Calculated properties

Within r2SCAN+rVV10, one Pb atom on free-standing graphene with a trivacancy (where it lands) is found to have a net Bader charge of Pb of 0.97 e, a Hirshfeld-partitioned spin magnetization on Pb of 0.00 μB, a total spin moment M_tot of 0 μB and a nearest-neighbor Pb–C distance of 2.30 Å.
a single Pb atom inserted into an amorphous SiCN:H network with 39 at.% H (charge 0, mean over cells) was studied in r2SCAN (remark: the glass is a bond-switching model), where its Bader charge of Pb at the start of migration equals 0.83 e, its total spin moment at the initial state (IS) of the hop equals 0 μB, its minimum Pb–neighbour separation at the beginning of the migration path equals 2.13 Å and its network deformation energy of the glass in the initial configuration of the diffusion hop equals 3.76 eV.
Pb on Ru's site at the coherent twin boundary on (10-11) in Ru (space group P63/mmc) was studied in r2SCAN, where its q_Bader(Pb), tighter site in the fault plane equals 0.29 e, its Pb nearest-neighbor distance, tighter site in the fault plane equals 2.65 Å, its Bader charge of Pb far from the fault equals 0.34 e, its nearest-neighbor distance of Pb far from the fault equals 2.736 Å and its V_rel (far from the fault) equals 8.3 Å3.
interstitially incorporated Pb in amorphous SiO2 (charge 0, mean over cells' lowest sites) was studied in r2SCAN (remark: a learned potential made the glass), where its net Bader charge of Pb equals 0.56 e and its total spin moment M_tot equals 1 μB.
Within r2SCAN, interstitially incorporated Pb in amorphous Al2O3 (charge 0, mean over cells' lowest sites) (remark: a learned potential made the glass; charge or spin leaves the guest in some cells) is found to have a net Bader charge of Pb of 0.14 e and a total spin moment M_tot of 0.5 μB.
Within r2SCAN+rVV10, lone Pb adatom on a suspended h-BN sheet, one layer thick, with one SW defect (where it lands from above) (remark: the atom heals the defect) is found to have a net Bader charge of Pb of 1.14 e, a Hirshfeld-partitioned spin magnetization on Pb of 0.00 μB, a total spin moment M_tot of 0 μB and a nearest-neighbor Pb–N distance of 2.16 Å.
Pb on Si's site at the I3 (T2) stacking fault on (0001) in Si (space group P63/mmc) (charge 0) was studied in r2SCAN (VASP), where its Q_Bader(Pb), site nearest the fault plane equals -0.2 e, its minimum Pb–Si separation for the site nearest the fault plane equals 2.569 Å, its off-center displacement of Pb at the site closest to the fault plane equals 0.02 Å, its Bader charge of Pb far from the fault equals -0.2 e, its minimum Pb–Si distance far from the fault plane equals 2.576 Å and its off-center displacement of Pb far from the fault equals 0.02 Å.
lone lead adatom on suspended monolayer 1H-MoS2 with one Mo and three of its coordinating S atoms missing, cut from the upper surface (where it lands from above) was studied in r2SCAN+rVV10, where its net Bader charge of Pb equals 0.74 e, its Hirshfeld-partitioned spin magnetization on Pb equals 0.00 μB, its total spin moment M_tot equals 0 μB and its nearest-neighbor Pb–Mo distance equals 3.02 Å.